DFT results

## O vacancy near where SiO₂ meets the (11-20) face of 4H-SiC, 2-coordinated site (all Si) in amorphous SiO₂, 1.7 Å away from interface 2
HISS results
remark: one site in one model; the defect moves or rebonds away from this site; the same calculation in HSE06 missed its lab check
Hubbard U of the defect level, U_eff, with q = +1 as the middle charge state: 0.03 eV
Hubbard U of the defect level, U_eff, with q = 0 as the middle charge state: 2.45 eV

## self-trapped-hole peroxide state (q = +2) in a-In-Ga-Zn-O with In:Ga:Zn = 1:3:6, in a few-Å radius around a VBM O site, initial first shell: 1 Ga at 1.87 Å and 3 Zn at 1.94, 1.95, 2.24 Å
HSE06 results
remark: a learned potential made the glass; not checked against measurements, and a related check on crystals missed; a single hole may be bound too weakly; one site in one model
correlation energy U: -0.77 eV